Simulation summary

compound & space group & method & result \\
\hline
Ca2Mg(CO3)3 & P31c & r2SCAN & nearest neighbours (C–O) 1.28 Å; nearest neighbours (Mg–O) 2.08 Å; nearest neighbours (Ca–O) 2.34 Å \\
Ag$_2$SnF$_6$ & P4$_2$/mnm, tetragonal & r2SCAN & nearest neighbours (Sn–F) 1.97 Å; nearest neighbours (Ag–F) 2.40 Å \\